formula & space group & case & functional & remark & result \\
\hline
tetragonal InAlSb2 & P-4m2, No. 115 & under biaxial strain of +1% in the (001) plane & PET-OMat-S (machine-learned potential) & - & elastic strain energy 1.246 meV per atom; average in-plane normal stress (+ tensile, − compressive) 0.597 GPa \\
tetragonal MgPb3O4 & I4mm, No. 107 & under biaxial strain of +0.75% in the (001) plane & DFT (LDA) & - & elastic strain energy 0.931 meV per atom; average in-plane normal stress (+ tensile, − compressive) 1.105 GPa \\
Ba2InNbO6 & P4/mmm & +2% biaxial strain in the (001) plane & DFT-PBEsol & - & elastic strain energy 10.98 meV per atom; average in-plane normal stress (+ tensile, − compressive) 5.959 GPa \\
orthorhombic Sn3GeSi2N8 & Imm2, No. 44 & under biaxial strain of -0.8% in the (010) plane & PET-OMAD-S (machine-learned potential) & - & elastic strain energy 2.305 meV per atom; average in-plane normal stress (+ tensile, − compressive) -4.199 GPa \\
Ta3VO10 & Pm & +1.6% biaxial strain in the (001) plane, other dimensions held & DFT-PBEsol & doubtful & elastic strain energy 7.596 meV per atom \\
cubic perovskite potassium magnesium fluoride & - & [110] axis strained uniaxially by +3% & PBE+D4 & - & elastic strain energy 3.858 meV per atom; axial stress under uniaxial loading (tensile positive) 3.039 GPa \\
tetragonal Hf2SnSiO8 & I-4m2, No. 119 & under biaxial strain of -1% in the (100) plane & SevenNet-l3i5 (machine-learned potential) & - & elastic strain energy 3.393 meV per atom; average in-plane normal stress (+ tensile, − compressive) -4.541 GPa \\
tetragonal InScN2 & P-4m2, No. 115 & under biaxial strain of -1% in the (001) plane & SevenNet-l3i5+D3(BJ) (machine-learned potential) & - & elastic strain energy 1.183 meV per atom; average in-plane normal stress (+ tensile, − compressive) -1.284 GPa \\
monoclinic Nb3TiO8 & C2/m, No. 12 & -4.5% equibiaxial strain in (001), other strain components zero & MACE-MPA-0 (machine-learned potential) & - & elastic strain energy 70.61 meV per atom; average in-plane normal stress (+ tensile, − compressive) -21.25 GPa \\
tetragonal BaSrHf2O6 & P4/mmm, No. 123 & [110] axis strained uniaxially by +2% & RPBE & - & elastic strain energy 3.880 meV per atom; axial stress under uniaxial loading (tensile positive) 4.437 GPa \\
monoclinic Hf2TiVO8 & Cm, No. 8 & [001] axis strained uniaxially by -1.5% & CHGNet 0.3.0+D3(BJ) (machine-learned potential) & - & elastic strain energy 1.237 meV per atom; axial stress under uniaxial loading (tensile positive) -1.918 GPa \\
rhombohedral Bi2FeAlO6 & R3, No. 146 & +2.4% equibiaxial strain in (11-20), other strain components zero & MACE-MPA-0 (machine-learned potential) & - & elastic strain energy 9.225 meV per atom; average in-plane normal stress (+ tensile, − compressive) 4.573 GPa \\